{"formula": "(001) Cr₄ZrN₅ surface", "sg": "I4/m", "xc": "r²SCAN", "electron work function [eV]": 3.24}